When TaMo$_{5}$ intermetallic (space group Cmmm, no. 65) (+2% biaxial strain in the (001) plane) is calculated with r2SCAN+SOC (remark: doubtful), the ΔE vs. the undeformed cell is 16.27 meV per atom. We ran HSE06 on MnPd5P (space group P4/mmm) and found that its cell volume per atom is 15 A^3/atom. When Na$_{4}$H$_{2}$O$_{2}$BrCl (space group Pm, no. 6) (-2% uniaxial strain along [010]) is calculated with HSE06, the lowest zone-centre optic mode frequency (negative when imaginary) is 66.38 cm^-1. We ran HISS on Th$_{2}$NSbO (space group P3m1, no. 156) (on the lattice of Th2NAsO) and found that its calculated band gap is 0.7 eV. We ran r2SCAN on La2GaTe (space group R-3m) and found that its formation energy per atom is -1.2 eV atom⁻¹. We ran PBEsol on ZrSiC$_{2}$ (space group P3m1, no. 156) (at 5 GPa) and found that its cell volume per atom is 13 A^3/atom. When tetragonal BeAg2GeS4 (space group I-42m) (on the lattice of BeAg2SnS4) is calculated with HSE06 (remark: without LO-TO splitting), the top zone-centre optical mode is 501 cm^-1. When VS2 (space group R3m) is calculated with SCAN+rVV10, the magnetization M is 0.3 Bohr magnetons per atom. When Al$_{3}$P$_{2}$Sb (space group P$\bar{4}$m2, no. 115) is calculated with r2SCAN, the cell length a is 4.041 Å, the c is 17.07 Å, the density is 3.153 g cm⁻³ and the mean nearest-neighbour distance is 2.457 Å. We ran rVV10 on TiWS$_{2}$Se$_{2}$ (space group Cm, no. 8) and found that its N(E) within ~0.2 eV of E$_{F}$ is 0.586 states/eV per atom. When Mg$_{3}$PI$_{3}$ (space group Pm, no. 6) is calculated with PBEsol, the lowest zone-centre optic mode frequency (negative when imaginary) is 26.95 cm^-1, the mean electronic dielectric constant ε$_{∞}$ is 4.496 and the n$_{∞}$ (orientational average) is 2.120. When beryllium cadmium mercury telluride (BeCdHg$_{2}$Te$_{4}$) (space group I$\bar{4}$, no. 82) is calculated with r2SCAN, the harmonic mean of the directional hole effective masses is 0.161 m_0, the highest Γ-point phonon frequency of the simulation cell is 411.9 cm^-1 and the BeCd$_{3}$Te$_{4}$–BeHg$_{3}$Te$_{4}$ mixing energy (I$\bar{4}$2m endmembers as reference) is 1.087 meV per atom. When gadolinium potassium sodium sulfide (Gd$_{3}$KNa$_{2}$S$_{6}$) (space group C2/m, no. 12) is calculated with PBEsol, the B$_{0}$ is 46 GPa. We ran LDA on MgCdSi2P4 (space group I-4) (remark: doubtful: it includes the strain energy of another functional's geometry) and found that its formation energy per atom is -0.3 eV atom⁻¹. When Na$_{2}$La$_{4}$Ta$_{2}$S$_{11}$O (space group P1, no. 1) is calculated with r2SCAN+D3(BJ), the calculated lowest direct band-gap energy E$_{dir}$ is 1.823 eV. When Yb$_{4}$Sb$_{2}$O (space group I4/mmm, no. 139) is calculated with PBEsol (remark: without LO-TO splitting), the top zone-centre optical mode is 355 cm^-1. When niobium titanium carbide (Nb$_{3}$TiC$_{4}$) (space group Cmmm, no. 65) is calculated with HSE06, the formation energy per atom is -0.8 eV atom⁻¹. When yttrium palladium germanide (Y$_{2}$Pd$_{2}$Ge) (space group Immm, no. 71) is calculated with r2SCAN, the cell volume per atom is 20 A^3/atom. We ran PET-OMAD-S (machine-learned potential) on RhCuAl$_{2}$ intermetallic (space group P4/mmm, no. 123) and found that its cell volume per atom is 13 A^3/atom. When ordered Zn$_{0.75}$Cd$_{0.25}$ (space group R$\bar{3}$m, no. 166) is calculated with HSE06 (remark: doubtful), the N(E) within ~0.2 eV of E$_{F}$ is 0.261 states/eV per atom and the average band velocity magnitude at E$_{F}$ is 12.43 10⁵ m/s. We ran r2SCAN on ordered Sn$_{0.5}$Ge$_{0.5}$O$_{2}$ (space group Cmmm, no. 65) (remark: without LO-TO splitting) and found that its top zone-centre optical mode is 808 cm^-1. We ran TASK on HgZn$_{3}$SSe$_{3}$ (space group Cm, no. 8) and found that its calculated lowest direct band-gap energy E$_{dir}$ is 1.801 eV. When ordered Sb$_{2}$Se$_{1.5}$Te$_{1.5}$ (space group Cm, no. 8) is calculated with M06-HF, the calculated lowest direct band-gap energy E$_{dir}$ is 4.027 eV. When potassium lithium aluminum hydride (K$_{2}$LiAlH$_{6}$) (space group Fm$\bar{3}$m, no. 225) (at 4.5 GPa) is calculated with PBEsol (remark: without LO-TO splitting), the top zone-centre optical mode is 1579 cm^-1.